r²SCAN on HSE06 geometries run on wurtzite aluminum nitride, N_i-Ge_Al complex, charge +1, spin 1/2, about Cs symmetry, nucleus: N with 4 Al at 1.85 to 1.91 Å, 3.64 Å from the atom with the most spin, mean of 2 alike finished: quadrupole coupling eQVzz/h of ¹⁴N = -0.64 MHz, net spin on the atom (in its Voronoi cell) = 0.029 electrons